Calculated properties

Calculations on the calcium-nitrogen pair (CaAl–NO) in α-Al2O3 (net charge 0 e) with r2SCAN meta-GGA (remark: such values missed their lab check) yield an O 1s E_B(defective) − E_B(pristine) in the initial-state picture for an atom 3.2 Å from the defect centre of -0.08 eV, an initial-state O 1s ΔBE referenced to the defect-free host (1 atom, distance to defect center 3.4 Å, algebraic minimum over 2 nonequivalent sites at that distance) of -0.73 eV, an O 1s BE(defective) − BE(pristine), initial state only, single atom, higher-valued of 2 kinds of site at 3.4 Å from the defect centre of -0.01 eV and an O 1s E_B(defective) − E_B(pristine) in the initial-state picture for an atom 4.1 Å from the defect centre of 0.54 eV.
Calculations on an O atom (bonded to 2 Ga and 2 Zn; 2.89 Å from the defect) at interstitial H (charge +1; as a hydroxyl; nearest metals Zn at 2.4 Å, Ga at 2.5 Å, In at 2.7 Å, Zn at 2.8 Å and Zn at 2.9 Å) in amorphous oxide with a metal composition of In:Ga:Zn = 1:2:1 with HSE06 on r²SCAN geometries (remark: such values missed their lab check; a learned potential made the glass) yield a ¹⁷O NMR quadrupolar coupling parameter C_Q of 3.19 MHz.